| Crystal | Symmetry | Functional | Result |
|---|---|---|---|
| F2Li3MnO8P2V | P-1 | r2SCAN+U | calculated lowest direct bandgap 1.34 eV |
| GeLaNi2P | P4/nmm | r²SCAN | heat of formation -0.92 eV/atom |
| Rb3RuO3 | Cmcm | r²SCAN | volume 22.4 Å³/atom |
| GeInS4Y | P2_1 | r2SCAN+rVV10 | electron occupation of the 4p subshell per germanium atom 2.2; electron occupation of the 3p subshell per sulfur atom 4.6; centre of gravity of the occupied S 3p states with respect to the top of the valence band -2.79 eV |